Simulation summary

zinc-blende GaP (F-43m), Nb on Ga's site, charge +2; r2SCAN (remark: such values missed their lab check, which had only other elements; one k-point can split like atoms by about 0.3 eV); initial-state P 2p binding-energy shift from the perfect crystal (mean over 4 atoms 2.4 Å from the defect's centre) 0.69 eV; initial-state Ga 2p binding-energy shift from the perfect crystal (mean over 12 atoms 3.9 Å from the defect's centre) 0.69 eV